DFT results

Hg2STe (P3m1, #156), -2% axial strain in the [0001] direction by GGA-PBE -> atomic volume 32 Å³ per atom
Sn2Si2CGe3 (Pm, #6) by GGA-PBEsol -> atomic volume 21 Å³ per atom